DFT results

| compound | space group | system | method | nearest Ar–Ta separation [Å] | nearest Ar–N separation [Å] | distance from Ar to the nearest ideal N lattice site (vacant) [Å] |
|---|---|---|---|---|---|---|
| TaN | P-6m2 | argon trapped by the nitrogen vacancy, Ar next to 6 Ta and 8 N | r2SCAN | 2.36 | 2.91 | 0.00 |